Calculated properties

YScNi2Ga2 [No. 164] by r2SCAN → unscreened Drude plasma energy 4.45 eV, position of the lowest plasmon resonance 14.02 eV, negative of the ratio of the real to the imaginary part of the permittivity at 633 nm 0.51, solar-weighted absorptance of an optically thick sample 41 %, light transmittance τ_v of a 10 nm layer 38 %, spectral extent of optical hyperbolicity 0.00 eV
TiSnSe [No. 129] by r2SCAN → unscreened Drude plasma energy 2.85 eV, smallest principal Drude plasma energy ħω_p 0.60 eV, position of the lowest plasmon resonance 17.54 eV, solar-weighted absorptance of an optically thick sample 50 %, light transmittance τ_v of a 10 nm layer 18 %, spectral extent of optical hyperbolicity 0.24 eV
BaSrAl2Si2 [No. 164] by r2SCAN → unscreened Drude plasma energy 3.51 eV, smallest principal Drude plasma energy ħω_p 2.56 eV, position of the lowest plasmon resonance 11.73 eV, solar-weighted absorptance of an optically thick sample 60 %, light transmittance τ_v of a 10 nm layer 39 %, spectral extent of optical hyperbolicity 0.11 eV
LaCdTl [No. 194] by r2SCAN → unscreened Drude plasma energy 3.11 eV, smallest principal Drude plasma energy ħω_p 3.01 eV, position of the lowest plasmon resonance 10.34 eV, negative of the ratio of the real to the imaginary part of the permittivity at 633 nm 0.06, solar-weighted absorptance of an optically thick sample 44 %, light transmittance τ_v of a 10 nm layer 25 %
Ir5Ga3 [Cmmm] by r2SCAN → unscreened Drude plasma energy 4.23 eV, smallest principal Drude plasma energy ħω_p 3.52 eV, position of the lowest plasmon resonance 23.11 eV, negative of the ratio of the real to the imaginary part of the permittivity at 633 nm 0.03, solar-weighted absorptance of an optically thick sample 39 %, light transmittance τ_v of a 10 nm layer 21 %
Zr3Ru4P4 [No. 71] by r2SCAN → unscreened Drude plasma energy 3.31 eV, smallest principal Drude plasma energy ħω_p 2.37 eV, position of the lowest plasmon resonance 21.29 eV, solar-weighted absorptance of an optically thick sample 47 %, light transmittance τ_v of a 10 nm layer 23 %, spectral extent of optical hyperbolicity 0.00 eV
LiZrPt [Cmcm] by r2SCAN → unscreened Drude plasma energy 3.63 eV, smallest principal Drude plasma energy ħω_p 3.18 eV, position of the lowest plasmon resonance 11.23 eV, negative of the ratio of the real to the imaginary part of the permittivity at 633 nm 0.21, solar-weighted absorptance of an optically thick sample 46 %, light transmittance τ_v of a 10 nm layer 36 %
Ga2Sn [No. 194] by r2SCAN → unscreened Drude plasma energy 9.78 eV, smallest principal Drude plasma energy ħω_p 9.26 eV, position of the lowest plasmon resonance 13.46 eV, negative of the ratio of the real to the imaginary part of the permittivity at 633 nm 3.5, solar-weighted absorptance of an optically thick sample 7 %, light transmittance τ_v of a 10 nm layer 9 %
Li3Pt2In3 [No. 160] by r2SCAN → unscreened Drude plasma energy 6.63 eV, smallest principal Drude plasma energy ħω_p 6.24 eV, position of the lowest plasmon resonance 12.70 eV, negative of the ratio of the real to the imaginary part of the permittivity at 633 nm 2.6, solar-weighted absorptance of an optically thick sample 26 %, light transmittance τ_v of a 10 nm layer 59 %
TiNb2Pd [No. 216] by r2SCAN → unscreened Drude plasma energy 3.47 eV, position of the lowest plasmon resonance 10.21 eV, negative of the ratio of the real to the imaginary part of the permittivity at 633 nm 0.29, solar-weighted absorptance of an optically thick sample 29 %, light transmittance τ_v of a 10 nm layer 10 %, average imaginary part of the interband relative permittivity (800–2500 nm) 78
BaPdIn [No. 12] by r2SCAN → unscreened Drude plasma energy 3.41 eV, smallest principal Drude plasma energy ħω_p 1.98 eV, position of the lowest plasmon resonance 9.37 eV, negative of the ratio of the real to the imaginary part of the permittivity at 633 nm 0.47, solar-weighted absorptance of an optically thick sample 42 %, light transmittance τ_v of a 10 nm layer 39 %
YZn2Ge [No. 123] by r2SCAN → unscreened Drude plasma energy 6.12 eV, smallest principal Drude plasma energy ħω_p 5.80 eV, position of the lowest plasmon resonance 14.71 eV, negative of the ratio of the real to the imaginary part of the permittivity at 633 nm 0.46, solar-weighted absorptance of an optically thick sample 33 %, light transmittance τ_v of a 10 nm layer 16 %
ScMn2BC [No. 63] by r2SCAN → unscreened Drude plasma energy 2.52 eV, smallest principal Drude plasma energy ħω_p 1.29 eV, position of the lowest plasmon resonance 11.21 eV, solar-weighted absorptance of an optically thick sample 44 %, light transmittance τ_v of a 10 nm layer 21 %, spectral extent of optical hyperbolicity 0.00 eV
La2Ni4AlP3 [No. 115] by r2SCAN → unscreened Drude plasma energy 3.77 eV, smallest principal Drude plasma energy ħω_p 3.01 eV, position of the lowest plasmon resonance 15.93 eV, solar-weighted absorptance of an optically thick sample 50 %, light transmittance τ_v of a 10 nm layer 32 %, spectral extent of optical hyperbolicity 0.00 eV
LaCoAl4Si2 [No. 123] by r2SCAN → unscreened Drude plasma energy 3.38 eV, smallest principal Drude plasma energy ħω_p 2.94 eV, position of the lowest plasmon resonance 15.58 eV, solar-weighted absorptance of an optically thick sample 44 %, light transmittance τ_v of a 10 nm layer 18 %, spectral extent of optical hyperbolicity 0.00 eV
Ag3Pt3Te8 [No. 166] by r2SCAN+rVV10 → unscreened Drude plasma energy 2.72 eV, smallest principal Drude plasma energy ħω_p 2.62 eV, position of the lowest plasmon resonance 16.25 eV, solar-weighted absorptance of an optically thick sample 53 %, light transmittance τ_v of a 10 nm layer 32 %, spectral extent of optical hyperbolicity 0.00 eV